First-principles data

* UIr2Si2 (P4/nmm, no. 129): HSE06 (remark: not the ground state) calculated band gap 0.00 eV; vs expt.: band gap 0 eV (CaBe2Ge2 type, a metal, no gap)